crystal & system & functional & remark & lowest segregation energy, referenced to a substitutional site in bulk Cu (negative values favour segregation) [eV] \\
\hline
Ge at the Σ3 (112)[1-10] symmetric tilt grain boundary in fcc Cu & one solute atom per 0.63 nm² & DFT-PBEsol & the same calculation in r2SCAN missed its lab check & -0.11 \\